crystal	space group	system	functional	remark	result
CoNiTe$_{4}$	P2/m	-	HSE06 hybrid DFT	-	calculated VBM–CBM gap 0.0 eV
Sr$_{2}$IrPtCN	F222	-	MS-B86bl	-	density of states within about 0.4 eV of the Fermi energy 0.320 states/eV per atom
Pb4CdSnSe6	P-3m1	-	DFT (PBEsol)	-	mean atomic volume 27 A^3/atom
BaPtCu$_{4}$	P$\bar{6}$m2	-	TM	-	density of states within about 0.2 eV of the Fermi energy 0.287 states/eV per atom
Rh3PtGa2	P-3m1	on the lattice of Rh3NiGa2	DFT (PBEsol)	-	calculated VBM–CBM gap 0.0 eV
Zr$_{2}$TiNi	P4/mmm	-	PET-OMAD-S (machine-learned potential)	without LO-TO splitting	highest-frequency Γ mode without LO–TO splitting 223 cm⁻¹
ZrTa3O6	R-3	-	r2SCAN meta-GGA	-	effective mass of electrons 2.61 m0
Hf$_{4}$Zr	I4/m	lattice fixed to that of Sc$_{4}$Zr	HSE06 hybrid DFT	-	density of states within about 0.2 eV of the Fermi energy 1.044 states/eV per atom
Ge$_{2}$S$_{3}$	R$\bar{3}$	-	r²SCAN+rVV10	-	lowest zone-center optical phonon frequency (negative if imaginary) 89.29 cm⁻¹
Mg2Hg2S3Se	R3m	-3% biaxial strain in the (11-20) plane	r2SCAN meta-GGA	-	calculated minimum direct energy gap 0.565 eV
YCo$_{2}$P$_{2}$	I4/mmm	-	r²SCAN+rVV10	-	mean atomic volume 14 A^3/atom
CuPbSeTe	Pmn2$_{1}$	-	rVV10	-	density of states within about 0.2 eV of the Fermi energy 0.582 states/eV per atom
PdTeBr$_{2}$	P2$_{1}$/m	-	r²SCAN+D3(BJ)	-	formation enthalpy -0.6 eV atom⁻¹
tin ditelluride	R$\bar{3}$m	lattice fixed to that of ZrTe$_{2}$	rVV10	-	density of states within about 0.2 eV of the Fermi energy 0.804 states/eV per atom
Ta$_{6}$Te$_{3}$S	Amm2	-1% [010] uniaxial strain	vdW-DF	-	calculated VBM–CBM gap 0.0 eV
InAlTe$_{3}$	Cc	-	HSE06 hybrid DFT	-	formation enthalpy -0.5 eV atom⁻¹